First-principles data

- CuAlSe2 in P42/m, Zn substituting for Cu, 1 in 8: LC-ωPBE total spin magnetic moment of the cell 1 Bohr magnetons, maximum site-projected spin moment 0.293 Bohr magnetons
- Al₄InPAs₄ in R3m, Ge(As) (site 3 of 4), substitution level 1/16: MVS (remark: doubtful: the moment doesn't fit the electron count, so bands are partly filled on this k-mesh) total spin magnetic moment of the cell 0.608 Bohr magnetons, maximum site-projected spin moment 0.091 Bohr magnetons
- C-type Gd₂O₃, Zr(Gd) (site 1 of 2), substitution level 1/16: GGA-PBEsol total spin magnetic moment of the cell 104.1 Bohr magnetons, maximum site-projected spin moment 6.830 Bohr magnetons
- BaSrMnO4 in I4mm, Pb substituting for Sr, 1 in 4: GGA-PBEsol total spin magnetic moment of the cell 0.000 Bohr magnetons, maximum site-projected spin moment 2.374 Bohr magnetons